{"compound": "Pb4MgSe5", "space_group": "I4", "method": "HSE06", "calculated bandgap [eV]": 1.30}
{"compound": "CuAuWTe4", "space_group": "Ama2", "method": "r2SCAN", "bulk modulus B0 [GPa]": 19}
{"compound": "Ni3P2", "space_group": "No. 12", "method": "r2SCAN", "atomic volume [Å³ per atom]": 11.7}
{"compound": "Mg2La3As2S2", "space_group": "No. 166", "method": "r2SCAN+rVV10", "shear modulus [GPa]": 43, "Young's modulus (Y) [GPa]": 109}